DFT results

Task: estimate the SevenNet-l3i5 (machine-learned potential) result for orthorhombic Ag₄Cs₂BrCl₅ [Amm2, no. 38].
Answer: transverse speed of sound in a polycrystal 1.034 km/s and elastic Debye temperature 105.9 K

Task: estimate the DFT (r2SCAN) result for a neutral V_P center (site 4 of 7) in monoclinic Ga₅In₃P₇As [Cm, no. 8] (supercell size: 32 atoms).
Answer: calculated widest gap near the Fermi level 0.278 eV and calculated gap between filled and empty levels 0.000 eV